| Crystal | Space group | System | Theory | Remark | Result |
|---|---|---|---|---|---|
| In<sub>2</sub>Ti<sub>6</sub>N | P-3m1 | (10-10) facet, 10.2 Å thick film | HSE12s | - | vacuum work function 4.24 eV |
| PtSn<sub>2</sub>S<sub>6</sub> | C2/m | - | HSE06+D3 | - | cell parameter a 13.36 Å; b-axis lattice constant 3.608 Å; c-axis length 8.494 Å; crystallographic density D<sub>x</sub> 5.252 g/cm³; mean NN distance 2.449 Å; lattice parameter β (conventional cell) 105.2 ° |
| Nb2WMo | F-43m | (110) surface, 4.5 Å film | SevenNet-0 (machine-learned potential) | - | surface energy per unit area 2.66 J/m² |
| Co<sub>2</sub>CdF<sub>6</sub> | P-31m | (10-10) facet, 13.4 Å thick film | DFT-HSE06 | - | calculated energy gap 3.86 eV |
| AuCo<sub>2</sub>Hf<sub>2</sub> | P4/mbm | - | PET-OMat-S (machine-learned potential) | - | V/N 15.9 Å³ per atom |
| SrMg6Al2 | P4/mmm | neutral Al vacancy, 72-atom cell | DFT-HSE06 | - | mean density of states in a window of roughly ±0.4 eV centred on E<sub>F</sub> 0.378 states/eV per atom |
| Ga<sub>3</sub>NiRh<sub>2</sub> | P4/mmm | neutral Rh antisite on the Ni site, supercell size: 24 atoms | HSEsol | - | mean density of states in a window of roughly ±0.4 eV centred on E<sub>F</sub> 0.291 states/eV per atom |
| 1T-NbS<sub>2</sub> | - | substitutional Sb on the S site, on 1 of 18 sublattice sites | HISS | - | mean density of states in a window of roughly ±0.4 eV centred on E<sub>F</sub> 0.353 states/eV per atom |
| Ag<sub>2</sub>MgGeS<sub>4</sub> | I-4 | substitutional Pb on the Ge site, on 1 of 5 sublattice sites | DFT-HSE06 | - | calculated largest eigenvalue gap in the neighborhood of the Fermi level 1.721 eV; calculated HOMO-LUMO energy gap ΔE<sub>HL</sub> 1.721 eV |
| ZnAu | P2<sub>1</sub>3 | - | vdW-DF3-opt1 | - | mean density of states in a window of roughly ±0.4 eV centred on E<sub>F</sub> 0.242 states/eV per atom |
| Ru<sub>3</sub>Cr | P-6m2 | substitutional W on the Cr site, on 1 of 9 sublattice sites | DFT-PBEsol | - | mean density of states in a window of roughly ±0.4 eV centred on E<sub>F</sub> 1.019 states/eV per atom |
| Y2PTe | R-3m | (11-20) surface, 6.1 Å film | DFT-HSE06 | doubtful | mean density of states in a window of roughly ±0.2 eV centred on E<sub>F</sub> 0.279 states/eV per atom |
| NbTaHfC<sub>3</sub> | P4mm | neutral C-site vacancy (next to 1 Hf, 4 Nb and 1 Ta), 48-site supercell, all Δμ = 0 relative to the elemental phases | DFT-HSE06 | doubtful: it includes the strain energy of another functional's geometry | formation energy 0.53 eV |
| Zn<sub>18</sub>Mg<sub>3</sub>S<sub>9</sub>P<sub>2</sub>Te<sub>10</sub> | P1 | intermediate pair configuration | DFT-r2SCAN | - | calculated largest eigenvalue gap in the neighborhood of the Fermi level 1.490 eV; calculated HOMO-LUMO energy gap ΔE<sub>HL</sub> 0.000 eV |
| ZrHfCSi | P4/mmm | (110) facet, 7.5 Å thick film | DFT-r2SCAN | doubtful | vacuum work function 4.68 eV |
| Mn<sub>5</sub>La<sub>2</sub>B<sub>4</sub> | Fmmm | - | MACE-MPA-0 (machine-learned potential) | - | V/N 13.0 Å³ per atom |